First-principles data

At the ωB97X-D3(BJ) level, gaseous WCl5(OH2) (name: aquapentachlorotungsten) shows a largest chlorine–tungsten–oxygen bond angle of 178 degrees. At the harmonic transition-state theory on rev-vdW-DF2 level, the reaction H2* → 2 H* on Si-terminated tetragonal MoSi2(112) precovered with 16.9 F per nm² (slab cell with a surface area of 1.24 nm²) (remark: this method missed its lab check on clean surfaces' barriers; the barrier may be too high, as the path starts above the reactants' lowest state; the surface itself rearranges; the layer rearranges into a higher form than its reference, and a lower one may exist; may include a further rebuilding of the surface; the saddle is mainly another motion than the bond's breaking) shows a log10 of the reactive sticking coefficient at 300 °C, neglecting site blocking by the layer of -12.5. According to r2SCAN+rVV10, vacancy-compensated Sc-doped Pca2₁ Hf0.5Zr0.5O2, Sc on 6.25% of cation sites and vacancies on 1.56% of O sites (no applied stress, random alloy modelled by one Hf15Zr15Sc2O63 SQS, single-domain, axis convention: 1 the longest axis, 3 parallel to P on the fluorite-referenced branch) (remark: not checked against measurements) has a piezoelectric constant e33 of -1.32 C m⁻², a piezoelectric constant e31 of -1.31 C m⁻², a piezoelectric constant e32 of -1.51 C m⁻², a piezoelectric constant e15 of -0.19 C m⁻² and a piezoelectric constant e24 of 0.67 C m⁻². At the r2SCAN+rVV10 on r2SCAN geometries level, one excess Ca atom in amorphous carbon hydrogenated to 36 at.% H (cell average, taking the minimum-energy configuration from each cell) (remark: not checked against measurements; the glass is a bond-switching model; charge or spin leaves the guest in some cells) shows a (2+/+) double donor level above the valence band of 0.01 eV. According to LDA, polar orthorhombic (Pca21) ZrO2 with Gd on 6.25% of the cation sites and compensating vacancies on 1.56% of the O sites ((001) film at 0% biaxial strain, one quasi-random Zr30Gd2O63 cell, single domain, axis 1 the long one and 3 along the polarization as counted from fluorite) (remark: not checked against measurements) has an elastic constant C11 of 362 GPa, an elastic constant C22 of 388 GPa, an elastic constant C33 of 388 GPa, an elastic constant C23 of 141 GPa, an elastic constant C13 of 134 GPa and an elastic constant C12 of 164 GPa. At the PBEsol ΔSCF on r2SCAN+rVV10 geometries level, a surface O atom (bonded to 2 Hf, and to C of the adsorbate; accepting an H bond from O; 1.8 Å below the adsorbate-free surface's top heavy atom) beside intact adsorbed hexafluoroacetylacetone (enol) on HfO2 (amorphous, 6.7 surface OH per nm²) (adsorption density 0.84 nm⁻²) (remark: its lab check passed, but had no case like this; one small patch, and a learned potential made the glass; at best metastable, as a reacted form is lower; a bond of the surface opens) shows an EB(O 1s) (adsorbate-free surface E_vac = 0, calibrated to one experimental line) of 536.45 eV and a XPS chemical shift of O 1s from the substrate component of 1.94 eV. At the harmonic transition-state theory on rev-vdW-DF2 level, the reaction Co(CH2CHCH2)* → Co* + CH2CHCH2* on Si-terminated CoSi2(111) precovered with 16.1 Si per nm² (slab cell with a surface area of 1.12 nm²) (remark: this method missed its lab check on clean surfaces' barriers) shows a log10 of the rate constant of the forward reaction in s⁻¹ at 200 °C of 3.4, a log10 of the rate constant of the forward reaction in s⁻¹ at 300 °C of 5.0, a log10 of the rate constant of the forward reaction in s⁻¹ at 400 °C of 6.1 and a base-10 logarithm of the per-site reverse rate constant in s⁻¹ at 300 °C and unit coverages of 8.8. At the HSE06 level, an interstitial O2 molecule in amorphous In-Ga-Zn oxide (In:Ga:Zn = 1:2:1) (at a site beside a void where it rests at charge 0 as a triplet O2 molecule, with O bonded to In at 2.59 Å, and O bonded to In at 2.45 Å, Fermi level at the conduction band minimum, against O2 gas) (remark: a learned potential made the glass; not checked against measurements, and a related check on crystals missed; without dispersion; one site in one model; includes a lasting rearrangement of the glass) shows an E^f (q = -1) of -0.66 eV. According to HISS, one F atom replacing one O atom in amorphous In-Ga-Zn oxide (In:Ga:Zn atomic ratio 4:2:3) (O site, d(O–Zn) = 1.92, 1.99, 2.00 Å and d(O–In) = 2.17 Å in the defect-free cell) (remark: a learned potential made the glass; not checked against measurements; one site in one model; includes a lasting rearrangement of the glass) has a (+/-) transition level below the conduction band of -0.40 eV. According to r2SCAN + transition-state theory, interstitial H in amorphous In-Ga-Zn oxide (In:Ga:Zn = 3:1:1) (168-atom sample no. 6) (remark: a learned potential made the glass; the activation energy is too high, to judge by measurements) has an Arrhenius activation energy of the defect diffusivity (q = +1, 100–400 °C) of 1.51 eV and a log10 of the pre-exponential factor of the diffusion coefficient in cm²/s, q = +1, from 100 to 400 °C of -1.7. According to HSE06 on r2SCAN+rVV10 geometries, Zn/Ti co-doped rocksalt AlN with 25% Zn and 25% Ti on the cation sites (cell and ions relaxed to zero stress, single Al24Zn12Ti12N48 SQS cell) (remark: the same calculation in r2SCAN+rVV10 missed its lab check) has an energy above the wurtzite phase of 232.6 meV per formula unit. At the r2SCAN+rVV10 level, wurtzite AlN with Mg on 16.7% of the cation sites and Ta on 8.33% of the cation sites ((0001) film at -3% biaxial strain, one quasi-random Al36Mg8Ta4N48 cell) shows an ECN(Al) of 3.9, a mean bond length around Al of 1.869 Å, an ECN(Mg) of 3.9, a mean bond length around Mg of 2.012 Å, an ECN(Ta) of 4.0 and a mean bond length around Ta of 1.927 Å.